DFT results

Compound	System	Method	Remark	Result
clean (101̄0) surface of AlN	surface N atom (bonded to 2 Al, and to Mo of the adsorbate; 0.1 Å above the adsorbate-free surface's top heavy atom) beside the adsorbed product of the step MoO2Cl2 → MoO2Cl* + Cl*, adsorbate coverage of 1.08 per nm²	r2SCAN on r2SCAN+rVV10 geometries	the product may have lower forms	Bader charge of N (ground state) -1.71 e; Bader charge of N (with the core hole, counting its charge) -1.41 e
a-In–Ga–Zn–O with cation ratio In:Ga:Zn = 3:1:1	O atom (bonded to 1 In, 1 Ga and 1 Zn; 3.30 Å from the defect) at an O vacancy holding one H (charge -1; as H on metal; the missing O was bonded to 2 In and 2 Zn; nearest metals Zn at 2.0 Å, In at 2.3 Å, In at 2.4 Å, Ga at 2.5 Å and Zn at 2.6 Å)	LAK on r2SCAN geometries	such values missed their lab check; a learned potential made the glass; it may ionize in a larger cell; metals trap two of the electrons, and in HSE06 such forms are almost never as stable as charge +1	quadrupole coupling C_Q of ¹⁷O 3.98 MHz